Calculated properties

According to r2SCAN, Mg4NiB15 (space group P1) (far pair) has a shortest distance between the two Ni atoms of 3.710 Å.